Computed values

| Formula | Case | Functional | Remark | Binding energy to the surface (negative if bound) [eV] |
|---|---|---|---|---|
| RuO4 adsorbed on the amorphous SiO2 surface carrying 4.1 OH per square nanometre | molecular adsorption, coverage 0.69 nm⁻² | RPA+rSE@PBEsol//r2SCAN+rVV10 | not checked against measurements; one small patch, and a learned potential made the glass; the surface is metastable, as it has a lower form | -0.61 |